Nb14WFe (P4/mmm), neutral Nb vacancy (site 5 of 5), 32-atom cell | DFT-r2SCAN | maximum atomic displacement in the host lattice 0.200 Å
CrBa₅N₅ (C2/m), La(Ba) center (site 2 of 4), site fraction 1/20 | DFT-r2SCAN | lattice parameter a 10.49 Å | length of lattice vector b 11.64 Å | c-axis lattice parameter 9.536 Å | mean dopant–neighbour distance over the 7 closest atoms 2.781 Å | change in average atomic volume -0.985 %
IrNi₂V₃ (C2/m) | SevenNet-0 (machine-learned potential) | E_f -0.3 eV atom⁻¹
ZnIn2 (Fm-3m), Cd substituting for In, 1 in 16 | optPBE-vdW (remark: doubtful: it includes the strain energy of another functional's geometry) | substitution energy -0.1 eV
YSc2N3 (P4/nmm), (100) surface, 6.5 Å film | DFT-HSE06 | theoretical smallest direct gap 1.803 eV
ScZrRh2 (Fm-3m), (110) surface, 6.8 Å film | PET-OMat-S (machine-learned potential) | γ_surf 1.4 J/m^2
AuBa (Pnma), (100) slab, 12.4 Å thin film | DFT-PBEsol | γ_surf 0.6 J/m^2
LaTi2Rh2 (I4/mmm), (100) surface, 4.3 Å film | r²SCAN+D3(BJ)-ATM+SOC | electron work function 3.6 eV
Al₄Ir₅Ta (P4/mmm), Ti(Ta) center, site fraction 1/4 | DFT-r2SCAN | lattice parameter a 2.939 Å | c-axis lattice parameter 16.02 Å | mean dopant–neighbour distance over the 12 closest atoms 2.848 Å | change in average atomic volume -0.189 %
AlAu (P4/nmm) | r²SCAN+SOC | E_f -0.4 eV atom⁻¹; vs observed: AlAu (β): formation enthalpy = -77.4 kJ/mol
Pd6CuAs (I4/mmm), (100) surface, 8.1 Å film | DFT-PBEsol | electron work function 5.0 eV
Al₅Ni₂Co₂Ru (P4mm), (110) slab, 8.2 Å thin film | HSE12s (remark: doubtful) | electron work function 4.8 eV